Simulation summary

When C15H16N4O (P-1) is calculated with r2SCAN+rVV10, the hole mass (at 15° from b) is 3.2 m_e and the hole mass (at 17° from the normal to the bc plane) is 11 m_e. We ran r2SCAN+rVV10 on CaPdCl6 (P-31c) and found that its hole mass (in the ab plane) is 10 m_e and its hole mass (along c) is 8.0 m_e.